DFT results

[HISS] an N dangling bond (backed by two Si) with Se in place of the N near the interface of SiO2 on Si3N4, 4.4 Å into the amorphous Si3N4 from interface 1 (remark: one site in one model; not checked against measurements): passivation reaction energy (negative if exothermic) exchanging atoms with trigonal Se and N2 molecules (Fermi level at mid-gap of amorphous Si3N4) = -0.15 eV
[HSE] an N dangling bond (backed by two Ga and one Al) with Se in place of the N near the interface of Si3N4 on the polar faces of Al0.25Ga0.75N, 1.1 Å into the Al0.25Ga0.75N from interface 2, the N face, (000-1), of Al0.25Ga0.75N against Si3N4 (remark: one site in one model; includes a wider rearrangement of the stack; not checked against measurements): passivation reaction energy (negative if exothermic) exchanging atoms with trigonal Se and N2 molecules (Fermi level at mid-gap of Al0.25Ga0.75N) = -2.66 eV